tetragonal SrCuMnGe₂(100) (space group I4̄m2), 4.2 Å thin film by DFT (r2SCAN) -> net magnetic moment 0.80 μB/atom
Cu2GeSe3 (space group Cmc21), (100) surface, 17.5 Å film by hybrid DFT (HSE06) -> electron affinity 4.14 eV
rhombohedral CaZrO₃(112̄0) (space group R3c), 11.3 Å thin film by hybrid DFT (HSE06) (remark: doubtful: it includes the strain energy of another functional's geometry) -> surface energy 1.27 J/m2
trigonal ordered Cd₀.₈₇₅Zn₀.₁₂₅Se₀.₆₂₅Te₀.₃₇₅ (space group P3m1), Br dopant on a Se site (site 3 of 5), 1/15 substitution by hybrid DFT (HSE06) (remark: doubtful: the k-mesh, or the interpolation on it, may be too coarse) -> calculated widest gap near the Fermi level 0.510 eV
Mg4HfSnO8 (space group F-43m), Sb substituting for Sn, 1 in 4 by DFT (PBEsol) -> substitution energy 1.56 eV
tetragonal CaYSe₂F(100) (space group P4/nmm), 4.0 Å thin film by DFT (PBEsol) -> ionization energy 5.24 eV
Ga3TeSeS, Al substituting for Ga (next to 1 Ga, 1 S and 2 Te) in a sheet, 16.7% Al by hybrid DFT (HSE06) (remark: doubtful) -> electron affinity 3.45 eV
tetragonal Zn₂TiO₄ (space group P4₃22), As dopant on a Zn site (6-fold site), 1/8 substitution by DFT (r2SCAN) -> lattice constant a 6.043 Å, lattice constant c 8.495 Å, mean distance from the doped site to its 6 nearest neighbours 2.171 Å, change in volume per atom 2.808 %
monoclinic SrAgVO₄ (space group P2₁/m), neutral Ag monovacancy, 28-atom cell, μ_i = μ_i(pure element) by DFT (r2SCAN) (remark: doubtful: it includes the strain energy of another functional's geometry) -> formation energy 1.05 eV
monoclinic NaOsOCl₄ (space group C2/m), 2D slab, 1 layer thick by r2SCAN+D3(BJ) (remark: doubtful) -> cleavage energy 0.24 J/m2
trigonal NbCoTe₂ (space group P3m1), neutral Co-on-Nb antisite defect, 36-atom cell, μ_i = μ_i(pure element) by rVV10 -> formation energy 2.11 eV
NbRh2Pd (space group P4/mmm), Au substituting for Pd, 1 in 8 by DFT (r2SCAN) -> substitution energy 0.40 eV
monoclinic PtAg₂(100) (space group P2/m), 6.9 Å thin film by DFT (r2SCAN) -> density of states within about 0.2 eV of the Fermi level 0.408 states/eV per atom
monoclinic Pt₅Sn(100) (space group C2/m), 16.7 Å thin film by MACE-MPA-0 (machine-learned potential) -> surface energy 1.64 J/m2
Ti2ZnSn (space group I4/mmm), (100) surface, 6.0 Å film by r2SCAN+D3(BJ) -> density of states within about 0.2 eV of the Fermi level 0.877 states/eV per atom
Sr2Rh5Ge4 (space group Fmmm), neutral Ge-on-Rh antisite (site 3 of 3), 33-atom cell by DFT (r2SCAN) -> density of states within about 0.4 eV of the Fermi level 0.382 states/eV per atom
tetragonal HfFePd₆ (space group P4/mmm), neutral Pd-on-Hf antisite defect, 32-atom simulation cell by DFT (PBEsol) -> mean outward shift of the defect site's first shell of neighbours 0.007 Å, largest shift of a host atom 0.011 Å
rhombohedral Pd₂₀Te₇ (space group R3̄), Al dopant on a Pd site (site 1 of 4), 1/20 substitution by DFT (r2SCAN) -> lattice constant a 12.04 Å, lattice constant c 11.28 Å, mean distance from the doped site to its 10 nearest neighbours 2.735 Å, change in volume per atom 1.466 %
orthorhombic MgB₇ (space group Imma), Zn dopant on a B site (site 1 of 5), 1/28 substitution by AM05 (remark: doubtful: it includes the strain energy of another functional's geometry) -> substitution energy 3.43 eV
tetragonal Nb₂Ru₃Al(110) (space group P4/mmm), 6.6 Å thin film by MS0 (remark: doubtful) -> density of states within about 0.2 eV of the Fermi level 0.657 states/eV per atom
AgP₂VS₆, 2D slab by hybrid DFT (HSE06) (remark: not the ground state) -> lattice constant a 6.037 Å, lattice constant b 10.63 Å, height between the outermost atoms 3.688 Å
orthorhombic YNiCu(100) (space group Pmma), 10.0 Å thin film by hybrid DFT (HSE06) -> work function 3.46 eV
orthorhombic Cs₂PdS₂(100) (space group Cmc2₁), 3.7 Å thin film by r2SCAN+D3(BJ) -> electron affinity 2.63 eV
La8FeGa2 (space group P-1) by HSEsol -> density of states within about 0.4 eV of the Fermi level 0.695 states/eV per atom